Computed values

When anti-ThCr2Si2-type Gd2BiO2 (ε_[001] = +0.5%, uniaxial) is calculated with MACE-MPA-0 (machine-learned potential) (remark: without LO-TO splitting), the highest zone-center phonon frequency is 499 cm⁻¹.